Q: What does r2SCAN give for AgPtAl₂O₄ (P2/m, No. 10)?
A: The average interband ε_2 from 800 to 2500 nm is 10.3, the mean absorption cross section per unit volume of a small sphere in water at wavelengths from 700 to 1350 nm is 6.4 μm² per μm³ and the mean absorption cross section per unit volume of a small sphere in water at wavelengths from 400 to 700 nm is 15.7 μm² per μm³.